Computed values

Q: What does DFT-HSE06 give for a vacant nitrogen site neighboring silicon-site germanium (Va<sub>N</sub>–Ge<sub>Si</sub>) in beta-Si<sub>3</sub>N<sub>4</sub> (P6<sub>3</sub>/m) (charge 0, spin 1/2, on the N site with 3 Si at a mean 1.73 Å, about Cs symmetry, nucleus: N with 3 Si at 1.72 to 1.73 Å, 1.72 Å from the atom with the most spin, mean of 2 alike)?
A: The ¹⁴N isotropic hyperfine coupling constant is 13.6 MHz, the dipolar hyperfine coupling T of ¹⁴N (A∥ = A<sub>iso</sub> + 2T) is 2.25 MHz, the ¹⁴N nuclear quadrupole coupling constant is -2.29 MHz, the quadrupolar asymmetry parameter η<sub>Q</sub> is 0.14, the N↑ − N↓ in the atom's Voronoi cell is 0.044 electrons and the l = 0 projected spin population in the atom's PAW sphere is 0.005 electrons.

Q: What does r²SCAN on HSE06 geometries give for a vacant nitrogen site (Va<sub>N</sub>) in w-AlN (charge 0, spin 1/2, about Cs symmetry, nucleus: N with 4 Al at 1.88 to 1.90 Å, 3.59 Å from the atom with the most spin, mean of 2 alike) (remark: in a test radical the isotropic part was over 25% off the all-electron value)?
A: The ¹⁴N isotropic hyperfine coupling constant is 9.78 MHz and the dipolar hyperfine coupling T of ¹⁴N (A∥ = A<sub>iso</sub> + 2T) is 1.10 MHz.

Q: What does PBEsol on HSE06 geometries give for gallium-site lithium (Li<sub>Ga</sub>) in α-GaN (charge -1, spin 1/2, about C3v symmetry, nucleus: N with 3 Ga at 1.88 to 1.90 Å and 1 Li at 1.96 Å, 3.44 Å from the atom with the most spin, mean of 3 alike)?
A: The ¹⁴N isotropic hyperfine coupling constant is 1.94 MHz, the dipolar hyperfine coupling T of ¹⁴N (A∥ = A<sub>iso</sub> + 2T) is 2.37 MHz, the ¹⁴N nuclear quadrupole coupling constant is -1.89 MHz and the N↑ − N↓ in the atom's Voronoi cell is 0.047 electrons.